Computed values

compound; symmetry; case; functional; work function φ [eV]
RhZrAs(101); No. 62; -; r2SCAN meta-GGA; 3.6
GaIr(110); No. 198; -; r2SCAN meta-GGA; 4.9
RhNiTa₂B₂(120); No. 31; spin polarisation off; r2SCAN meta-GGA; 4.7
TaPa(101); No. 129; -; r2SCAN meta-GGA; 3.5
V₇Te₁₀(100); No. 2; -; r2SCAN+rVV10; 5.0
HfMgAs₂(011̄2); No. 164; -; r2SCAN meta-GGA; 4.3
NiCu4Ge; P-3m1; (11-20) surface, no spin; r2SCAN meta-GGA; 4.9
Ca3AlGe2; Pnma; (101) surface; r2SCAN meta-GGA; 2.3
La₂NSe(102); No. 129; -; r2SCAN meta-GGA; 2.6
CoFe₃Sc₂(011̄2); No. 166; -; r2SCAN meta-GGA; 3.5
GdRh3; R-3m; (0001) surface; r2SCAN meta-GGA; 2.9
PdRbCsGe₂(101̄); No. 2; -; GGA-PBEsol; 2.2
Al₉Co₂Ac(101̄1); No. 191; spin polarisation off; r2SCAN meta-GGA; 3.7
PtPd₂Rh₄(0001); No. 166; -; r2SCAN meta-GGA; 5.0
ScNbN2; P63/mmc; (10-13) surface; GGA-PBEsol; 3.1
ScSe₂(101̄2); No. 164; -; r2SCAN+D4; 4.8
Ca3IrN; Cmcm; (110) surface; r2SCAN meta-GGA; 2.5
Bi₄Pb₃Pd₃(011̄2); No. 148; -; r2SCAN+rVV10; 4.1
Sc₁₂KS₁₆(0001); No. 166; -; r2SCAN+rVV10; 3.1
IrBaAs₂(131); No. 63; -; GGA-PBEsol; 3.5
Al₃MnTa₂(022̄1); No. 166; -; r2SCAN meta-GGA; 4.2
Sr5Ir4As4Br2F4; I4/mmm; (001) surface; r2SCAN+rVV10; 4.1
ScPtBa₂O₃(101); No. 129; -; r2SCAN meta-GGA; 1.9
ZrNb2N4; P63/mmc; (0001) surface; r2SCAN meta-GGA; 6.5